First-principles data

crystal; space group; case; functional; remark; result
Si(110) surface with each outermost Si atom capped by one H atom; -; "surface Si atom (bonded to 3 Si, and to F of the adsorbate; level with the adsorbate-free surface's top heavy atom) beside reacted NF3 (split into F2HN (with H from the slab, with no bond to the surface) and F (on Si)), adsorption density 0.80 nm⁻²"; r²SCAN on r²SCAN+rVV10 geometries; other products may be lower; "Bader charge of Si (ground state) 0.69 e; Bader charge of Si (with the core hole, counting its charge) -0.38 e"
4H-SiC; No. 186; oxygen–chlorine complex (O_i–Cl_C), 4H, q = +3, C site (4 × Si at 1.88–1.90 Å); r2SCAN; -; "Bader charge of Si (one atom 1.9 Å from the defect's centre) 2.73 e; Bader charge of C (one atom 2.1 Å from the defect's centre) -1.52 e; Bader charge of Si (one atom 2.3 Å from the defect's centre) 2.70 e; Bader charge of C (one atom 2.5 Å from the defect's centre) -2.71 e; Bader charge of Si (one atom 2.6 Å from the defect's centre) 2.86 e; Bader charge of Si (one atom 2.7 Å from the defect's centre) 2.70 e"
dehydrated a-SiO2 (strained, exposed Si sites, 1.4 free OH nm⁻²); -; "surface Si atom (bonded to 4 O, and to C of the adsorbate; 1.4 Å below the adsorbate-free surface's top heavy atom) beside intact adsorbed (benzene)(1,3-cyclohexadiene)ruthenium, adsorption density 0.69 nm⁻²"; r²SCAN on r²SCAN+rVV10 geometries; "one small patch, and a learned potential made the glass; the surface is metastable, as it has a lower form"; "Bader charge of Si (ground state) 3.16 e; Bader charge of Si (with the core hole, counting its charge) 2.99 e"